Simulation summary

We ran r2SCAN-D4 on Zn(bipyridine)[Pt(CN)4] at −0.4% strain and found that its E_bind(SO2) is 65.3 kJ mol⁻¹, its E_bind(N2O) is 30.4 kJ mol⁻¹, its calculated density is 1.38 g/cm3 and its maximum free sphere diameter D_f is 4.0 Å.